Calculated properties

| Formula | Space group | System | Functional | Result | observed |
|---|---|---|---|---|---|
| Cs3KBr2I2 | R-3m, rhombohedral | - | PBEsol | a 5.097 angstrom; length of lattice vector c 50.77 angstrom; ρ_calc 3.713 g/cm3; average nearest-neighbor distance 3.584 angstrom; average distance between K and its 6 nearest neighbours 3.388 angstrom | - |
| Ga3AlN3P | Cm, monoclinic | - | r²SCAN | a 12.34 angstrom; cell length b 3.333 angstrom; length of lattice vector c 5.764 angstrom; ρ_calc 4.895 g/cm3; average nearest-neighbor distance 2.008 angstrom; angle β between the conventional lattice vectors a and c 117.7 degrees | - |
| L12 FePd3 | - | - | PBE | a 3.888 angstrom | a = 3.851 Å (cP4, L1_2 type) |
| TaNbW2S8 | - | sheet | PBE | a 6.549 angstrom; cell length b 11.36 angstrom; distance between the outermost atomic planes 3.136 angstrom | - |